crystal, symmetry, case, theory, remark, result
yttrium monoaluminate(11-20), No. 167, 10.5 Å thick film, DFT (LDA), doubtful: it includes the strain energy of another functional's geometry, E_surf 1.8 J m-2
GaNbC2, No. 186, -, HSE03, -, calculated widest band gap in the vicinity of the Fermi level 0.700 eV; calculated electronic gap between occupied and empty levels 0.700 eV
Ta3W3C5, No. 8, -, LAK, doubtful: it includes the strain energy of another functional's geometry, E_form -0.2 eV atom⁻¹
dilithium chromate, No. 63, "vanadium substituting for Cr, dopant: V, 12.5%", DFT (PBEsol), -, net spin magnetisation per cell 0.997 μ_B; largest atomic spin magnetic moment 0.180 μ_B